Simulation summary

crystal	symmetry	functional	remark	result
rocksalt nickel(II) oxide	-	DFT-PBEsol	not the ground state	density of states within about 0.4 eV of the Fermi level 0.939 states/eV per atom; spin polarisation near the Fermi level -13.31 %
Si2CGe	P3m1, no. 156	rev-vdW-DF2	-	density of states within about 0.4 eV of the Fermi level 0.206 states/eV per atom